- reaction Ru(EtCp)(dmpd)(g) + 14 O2(g) → Ru(s) + 14 CO2(g) + 10 H2(g), dmpd: 2,4-dimethylpentadienyl: r2SCAN+rVV10//rev-vdW-DF2 (remark: this method missed its lab check, putting depositions too far uphill) electronic reaction energy -52.80 eV, reaction free energy with each gas at 1 bar (200 °C) -59.13 eV, reaction free energy with each gas at 1 bar (300 °C) -60.15 eV, reaction free energy with each gas at 1 bar (400 °C) -61.20 eV
- reaction 34 TiAl(s) + Ti(C6H6)2(g) → 17 TiAl2(s) + 6 TiH2(s) + 12 TiC(s): RPBE//rev-vdW-DF2 (remark: this method missed its lab check, putting depositions too far uphill) electronic reaction energy -19.79 eV, reaction free energy with each gas at 1 bar (200 °C) -18.62 eV, reaction free energy with each gas at 1 bar (300 °C) -18.14 eV, reaction free energy with each gas at 1 bar (400 °C) -17.68 eV
- reaction Ir(acac)(CO)2(g) + 9/2 CH3OH(g) → Ir(s) + 4 CH3CHO(g) + 7/2 HCHO(g) + H2O(g), acac: acetylacetonate: r2SCAN+rVV10//rev-vdW-DF2 (remark: this method missed its lab check, putting depositions too far uphill) electronic reaction energy 3.86 eV, reaction free energy with each gas at 1 bar (200 °C) 1.02 eV, reaction free energy with each gas at 1 bar (300 °C) 0.54 eV, reaction free energy with each gas at 1 bar (400 °C) 0.07 eV
- reaction 2 RuAl(s) + Ru(chd)(CO)3(g) → Al2O3(s) + 3 Ru(s) + 7 C(s) + 2 CH4(g), chd: 1,3-cyclohexadiene: r2SCAN+rVV10//rev-vdW-DF2 (remark: this method missed its lab check, putting depositions too far uphill) electronic reaction energy -12.07 eV, reaction free energy with each gas at 1 bar (200 °C) -11.90 eV, reaction free energy with each gas at 1 bar (300 °C) -11.85 eV, reaction free energy with each gas at 1 bar (400 °C) -11.79 eV
- reaction 6 Al(CH3CH(CH2)CH3)3(g) + 1/2 [ScI3]2(g) → Al3Sc(s) + 3 Al(CH3CH(CH2)CH3)2I(g) + 12 CH3C(CH2)CH3(g) + 6 H2(g): optB88-vdW//rev-vdW-DF2 (remark: this method missed its lab check, putting depositions too far uphill) electronic reaction energy 8.64 eV, reaction free energy with each gas at 1 bar (200 °C) -3.34 eV, reaction free energy with each gas at 1 bar (300 °C) -5.47 eV, reaction free energy with each gas at 1 bar (400 °C) -7.61 eV
- reaction Ni(EtCp)2(g) + 2/3 Si3H8(g) → NiSi2(s) + 2 cyclo[C(CCH2)CHCHCHCH](g) + 17/3 H2(g): r2SCAN+rVV10//rev-vdW-DF2 (remark: this method missed its lab check, putting depositions too far uphill) electronic reaction energy 4.64 eV, reaction free energy with each gas at 1 bar (200 °C) 0.25 eV, reaction free energy with each gas at 1 bar (300 °C) -0.49 eV, reaction free energy with each gas at 1 bar (400 °C) -1.23 eV
- the reaction Rh(acac)(CO)2(g) + 6 H2O(g) → Rh(s) + 3 CO2(g) + 4 CO(g) + 19/2 H2(g), acac: acetylacetonate: optB88-vdW//rev-vdW-DF2 (remark: this method missed its lab check, putting depositions too far uphill) electronic reaction energy 6.79 eV, reaction free energy with each gas at 1 bar (200 °C) -0.76 eV, reaction free energy with each gas at 1 bar (300 °C) -1.93 eV, reaction free energy with each gas at 1 bar (400 °C) -3.11 eV
- reaction Ir(EtCp)(cod)(g) + AlCl3(g) + 6 H2(g) → IrAl(s) + 15/2 C2H4(g) + 3 HCl(g), cod: 1,5-cyclooctadiene: optB88-vdW//rev-vdW-DF2 (remark: this method missed its lab check, putting depositions too far uphill) electronic reaction energy 3.38 eV, reaction free energy with each gas at 1 bar (200 °C) 0.74 eV, reaction free energy with each gas at 1 bar (300 °C) 0.12 eV, reaction free energy with each gas at 1 bar (400 °C) -0.48 eV
- reaction 25/8 IrSi(s) + IrCl(CO)3(g) → 11/8 Ir3Si(s) + 3/2 SiO2(s) + 3 C(s) + 1/4 SiCl4(g): r2SCAN+rVV10//rev-vdW-DF2 (remark: this method missed its lab check, putting depositions too far uphill) electronic reaction energy -8.45 eV, reaction free energy with each gas at 1 bar (200 °C) -7.01 eV, reaction free energy with each gas at 1 bar (300 °C) -6.74 eV, reaction free energy with each gas at 1 bar (400 °C) -6.45 eV
- net deposition reaction Mo(CO)₆ (g) + 2 SiH₄ (g) -> MoSi₂ (s) + 6 CO (g) + 4 H₂ (g): RPBE//rev-vdW-DF2 (remark: this method missed its lab check, putting depositions too far uphill) electronic reaction energy 3.15 eV, reaction free energy with each gas at 1 bar (200 °C) -1.60 eV, reaction free energy with each gas at 1 bar (300 °C) -2.49 eV, reaction free energy with each gas at 1 bar (400 °C) -3.39 eV
- reaction 3 [Al(N(CH3)2)3]2(g) + Ru(CO)5(g) → RuAl6(s) + 9 HN(CH3)2(g) + 9 CH3NCH2(g) + 5 CO(g): optB88-vdW//rev-vdW-DF2 (remark: this method missed its lab check, putting depositions too far uphill) electronic reaction energy 23.67 eV, reaction free energy with each gas at 1 bar (200 °C) 7.40 eV, reaction free energy with each gas at 1 bar (300 °C) 4.29 eV, reaction free energy with each gas at 1 bar (400 °C) 1.21 eV
- the reaction Ta((CH3)3CN)(N(CH3)2)3(g) + 6 Al(CH3CH(CH2)CH3)3(g) → Al3Ta(s) + 3 Al(CH3CH(CH2)CH3)2(N(CH3)2)(g) + (CH3)3CNH2(g) + 5 CH3CH(CH3)CH3(g) + 7 CH3C(CH2)CH3(g): optB88-vdW//rev-vdW-DF2 (remark: this method missed its lab check, putting depositions too far uphill) electronic reaction energy 0.24 eV, reaction free energy with each gas at 1 bar (200 °C) -6.49 eV, reaction free energy with each gas at 1 bar (300 °C) -7.83 eV, reaction free energy with each gas at 1 bar (400 °C) -9.14 eV
- reaction 3 MoOCl4(g) + SiCl4(g) + 11 H2(g) → Mo3Si(s) + 16 HCl(g) + 3 H2O(g): r2SCAN+rVV10//rev-vdW-DF2 (remark: this method missed its lab check, putting depositions too far uphill) electronic reaction energy 3.84 eV, reaction free energy with each gas at 1 bar (200 °C) 1.13 eV, reaction free energy with each gas at 1 bar (300 °C) 0.45 eV, reaction free energy with each gas at 1 bar (400 °C) -0.21 eV
- reaction Ti(CH3CH(CH3)O)4(g) + 2/3 Si3H8(g) → TiSi2(s) + 4 CH3C(CH3)O(g) + 14/3 H2(g): rev-vdW-DF2 (remark: this method missed its lab check, putting depositions too far uphill) electronic reaction energy 5.04 eV, reaction free energy with each gas at 1 bar (200 °C) -0.38 eV, reaction free energy with each gas at 1 bar (300 °C) -1.34 eV, reaction free energy with each gas at 1 bar (400 °C) -2.30 eV
- reaction Mo((CH3)3CN)2(N(CH3)2)2(g) + 14 N2H4(g) → Mo(s) + HN(CH3)2(g) + CH3NCH2(g) + 8 HCN(g) + 22 NH3(g): rev-vdW-DF2 (remark: this method missed its lab check, putting depositions too far uphill) electronic reaction energy -6.39 eV, reaction free energy with each gas at 1 bar (200 °C) -20.39 eV, reaction free energy with each gas at 1 bar (300 °C) -22.97 eV, reaction free energy with each gas at 1 bar (400 °C) -25.56 eV
- the reaction Co(Me-amd)2(g) + 3/2 Al(CH3)2Cl(g) → CoAl(s) + 1/2 AlCl3(g) + 2 CH3CN(g) + 5/2 C2H2(g) + 2 HCN(g) + 7 H2(g), Me-amd: N,N'-dimethylacetamidinate: rev-vdW-DF2 (remark: this method missed its lab check, putting depositions too far uphill) electronic reaction energy 10.92 eV, reaction free energy with each gas at 1 bar (200 °C) 2.13 eV, reaction free energy with each gas at 1 bar (300 °C) 0.67 eV, reaction free energy with each gas at 1 bar (400 °C) -0.81 eV
- the reaction Co(CO)4(g) + 2 SiH3N(CH3)2(g) → CoSi2(s) + 2 CH3NCH2(g) + 4 CO(g) + 4 H2(g): RPBE//rev-vdW-DF2 (remark: this method missed its lab check, putting depositions too far uphill) electronic reaction energy 3.32 eV, reaction free energy with each gas at 1 bar (200 °C) -1.47 eV, reaction free energy with each gas at 1 bar (300 °C) -2.33 eV, reaction free energy with each gas at 1 bar (400 °C) -3.19 eV
- the reaction Al3Sc(s) + AlI3(g) → ScI3(s) + 4 Al(s): rev-vdW-DF2 (remark: this method missed its lab check, putting depositions too far uphill) electronic reaction energy -1.68 eV, reaction free energy with each gas at 1 bar (200 °C) -0.82 eV, reaction free energy with each gas at 1 bar (300 °C) -0.65 eV, reaction free energy with each gas at 1 bar (400 °C) -0.49 eV
- reaction 3 RuSi(s) + Ru(acac)2(CO)2(g) → 3 SiO2(s) + 4 Ru(s) + 17/2 C(s) + 7/2 CH4(g), acac: acetylacetonate: optB88-vdW//rev-vdW-DF2 (remark: this method missed its lab check, putting depositions too far uphill) electronic reaction energy -15.09 eV, reaction free energy with each gas at 1 bar (200 °C) -15.77 eV, reaction free energy with each gas at 1 bar (300 °C) -15.88 eV, reaction free energy with each gas at 1 bar (400 °C) -15.97 eV
- reaction 2 Ru(chd)(CO)3(g) + 3 SiH3N(CH3)2(g) → Ru2Si3(s) + 2 C6H6(g) + 3 CH3NCH2(g) + 6 CO(g) + 8 H2(g), chd: 1,3-cyclohexadiene: RPBE//rev-vdW-DF2 (remark: this method missed its lab check, putting depositions too far uphill) electronic reaction energy 4.91 eV, reaction free energy with each gas at 1 bar (200 °C) -5.25 eV, reaction free energy with each gas at 1 bar (300 °C) -7.06 eV, reaction free energy with each gas at 1 bar (400 °C) -8.87 eV
- reaction Ta(CH3O)5(g) + Si2H6(g) → TaSi2(s) + 5 CO(g) + 21/2 H2(g): r2SCAN+rVV10//rev-vdW-DF2 (remark: this method missed its lab check, putting depositions too far uphill) electronic reaction energy 11.01 eV, reaction free energy with each gas at 1 bar (200 °C) 1.01 eV, reaction free energy with each gas at 1 bar (300 °C) -0.66 eV, reaction free energy with each gas at 1 bar (400 °C) -2.34 eV
- reaction Co(iPr-dad)2(g) + SiHCl3(g) → CoSi(s) + 2 CH3CN(g) + C2H4(g) + 5 C2H2(g) + 2 H2(g) + 3 HCl(g) + 2 NH3(g), iPr-dad: 1,4-diisopropyl-1,4-diazabutadiene: rev-vdW-DF2 (remark: this method missed its lab check, putting depositions too far uphill) electronic reaction energy 16.68 eV, reaction free energy with each gas at 1 bar (200 °C) 5.61 eV, reaction free energy with each gas at 1 bar (300 °C) 3.61 eV, reaction free energy with each gas at 1 bar (400 °C) 1.60 eV
- reaction Ru(MeCp)2(g) → Ru(s) + 17/2 C(s) + 7/2 CH4(g): rev-vdW-DF2 (remark: this method missed its lab check, putting depositions too far uphill) electronic reaction energy -4.50 eV, reaction free energy with each gas at 1 bar (200 °C) -6.02 eV, reaction free energy with each gas at 1 bar (300 °C) -6.30 eV, reaction free energy with each gas at 1 bar (400 °C) -6.57 eV
- reaction 2 Al3Ti(s) + Al(CH3)2Cl(g) → 1/3 AlCl3(s) + 2 TiC(s) + 20/3 Al(s) + 3 H2(g): r2SCAN+rVV10//rev-vdW-DF2 (remark: this method missed its lab check, putting depositions too far uphill) electronic reaction energy 0.02 eV, reaction free energy with each gas at 1 bar (200 °C) -1.27 eV, reaction free energy with each gas at 1 bar (300 °C) -1.43 eV, reaction free energy with each gas at 1 bar (400 °C) -1.59 eV
- reaction W((CH3)3CN)2(N(CH3)2)2(g) + 2 SiH3CH3(g) → WSi2(s) + 2 CH3C(CH2)CH3(g) + 2 CH3NCH2(g) + 2 HCN(g) + 7 H2(g): rev-vdW-DF2 (remark: this method missed its lab check, putting depositions too far uphill) electronic reaction energy 7.27 eV, reaction free energy with each gas at 1 bar (200 °C) -0.41 eV, reaction free energy with each gas at 1 bar (300 °C) -1.74 eV, reaction free energy with each gas at 1 bar (400 °C) -3.09 eV
- reaction Ir(acac)(CO)2(g) → Ir(s) + 13/4 C(s) + 2 CO2(g) + 7/4 CH4(g), acac: acetylacetonate: optB88-vdW//rev-vdW-DF2 (remark: this method missed its lab check, putting depositions too far uphill) electronic reaction energy -2.44 eV, reaction free energy with each gas at 1 bar (200 °C) -4.08 eV, reaction free energy with each gas at 1 bar (300 °C) -4.39 eV, reaction free energy with each gas at 1 bar (400 °C) -4.69 eV
- the reaction 2 Ta(CH3)3Cl2(g) + 26/7 [AlH(CH3)2]2(g) → Ta2Al(s) + 17/7 Al(CH3)3(g) + 43/14 Al(CH3)2Cl(g) + 13/14 AlH(CH3)Cl(g) + 13/2 CH4(g): RPBE//rev-vdW-DF2 (remark: this method missed its lab check, putting depositions too far uphill) electronic reaction energy -5.42 eV, reaction free energy with each gas at 1 bar (200 °C) -9.73 eV, reaction free energy with each gas at 1 bar (300 °C) -10.67 eV, reaction free energy with each gas at 1 bar (400 °C) -11.58 eV
- reaction Ni(CH2CHCH2)2(g) + 3 Al(CH3)3(g) → NiAl3(s) + 15/2 C2H2(g) + 11 H2(g): rev-vdW-DF2 (remark: this method missed its lab check, putting depositions too far uphill) electronic reaction energy 18.77 eV, reaction free energy with each gas at 1 bar (200 °C) 8.17 eV, reaction free energy with each gas at 1 bar (300 °C) 6.43 eV, reaction free energy with each gas at 1 bar (400 °C) 4.67 eV
- reaction Pt(CH2CHCH2)2(g) + SiH2I2(g) → PtSi(s) + 2 CH3CHCH2(g) + I2(g): rev-vdW-DF2 (remark: this method missed its lab check, putting depositions too far uphill) electronic reaction energy -2.08 eV, reaction free energy with each gas at 1 bar (200 °C) -2.72 eV, reaction free energy with each gas at 1 bar (300 °C) -2.87 eV, reaction free energy with each gas at 1 bar (400 °C) -3.03 eV
- reaction 9 Cu(dmap)2(g) + 22 [Al(CH3)2Cl]2(g) → Cu9Al4(s) + 18 Al(dmap)(CH3)2(g) + 22 Al(CH3)Cl2(g) + 30 CH3(g), dmap: 1-dimethylamino-2-propoxide: rev-vdW-DF2 (remark: this method missed its lab check, putting depositions too far uphill) electronic reaction energy 40.26 eV, reaction free energy with each gas at 1 bar (200 °C) 8.34 eV, reaction free energy with each gas at 1 bar (300 °C) 2.49 eV, reaction free energy with each gas at 1 bar (400 °C) -3.31 eV
- reaction 3 Rh(CH2CHCH2)3(g) + 4 SiH3N(CH3)2(g) → Rh3Si4(s) + 9 CH3CHCH2(g) + 4 CH3NCH2(g) + 7/2 H2(g): rev-vdW-DF2 (remark: this method missed its lab check, putting depositions too far uphill) electronic reaction energy -5.53 eV, reaction free energy with each gas at 1 bar (200 °C) -12.90 eV, reaction free energy with each gas at 1 bar (300 °C) -14.37 eV, reaction free energy with each gas at 1 bar (400 °C) -15.83 eV
- reaction Rh(CH2CHCHCH2)Cp(g) → Rh(s) + 25/4 C(s) + 11/4 CH4(g): optB88-vdW//rev-vdW-DF2 (remark: this method missed its lab check, putting depositions too far uphill) electronic reaction energy -4.88 eV, reaction free energy with each gas at 1 bar (200 °C) -5.84 eV, reaction free energy with each gas at 1 bar (300 °C) -6.02 eV, reaction free energy with each gas at 1 bar (400 °C) -6.19 eV